crystal & symmetry & case & theory & longitudinal elastic modulus (AMSET input) [GPa] \\
\hline
Cd$_2$ZnS$_3$ & Cmc2$_1$, No. 36 & temperature: 600, bands: hse06, carriers: electrons, doping: 19 & strained cells' stresses (r2SCAN+rVV10) & 96 \\
Mg$_4$Te$_3$Se & P$\bar{4}$3m, No. 215 & temperature: 300, bands: hse06, carriers: electrons, doping: 19 & strained cells' stresses (r2SCAN+rVV10) & 60 \\
Ag2Ga2Te3S & C2 & - & strained cells' stresses (r2SCAN+rVV10) & 72 \\
Sc$_2$SeS$_2$ & Fddd, No. 70 & temperature: 600, bands: hse06, carriers: electrons, doping: 19 & strained cells' stresses (r2SCAN+rVV10) & 116 \\
BaZnO2 & P3121 & temperature: 300, carriers: electrons, doping: 19 & strained cells' stresses (r2SCAN+rVV10) & 145 \\
Ag2HgGeTe3S & Cm & - & strained cells' stresses (r2SCAN) & 47 \\
Ca$_3$Si$_2$P$_4$ & P2$_1$/c, No. 14 & - & strained cells' stresses (r2SCAN+rVV10) & 125 \\
Sr$_5$P$_8$ & C2/m, No. 12 & - & strained cells' stresses (r2SCAN+rVV10) & 98 \\